Simulation summary

Task: estimate the DFT (r2SCAN) result for a Zn atom (bonded to 5 O; to 6 O without the defect; 2.58 Å from the defect) at an O vacancy (charge 0; the missing O was bonded to 1 In, 1 Ga and 2 Zn; nearest metals Ga at 1.5 Å, Zn at 1.7 Å, In at 2.3 Å, Zn at 2.6 Å and Zn at 3.3 Å) in InGaZnO₄ in the amorphous phase (remark: such values missed their lab check; a learned potential made the glass).
Answer: C_Q(⁶⁷Zn) 22.9 MHz and EFG asymmetry parameter η 0.37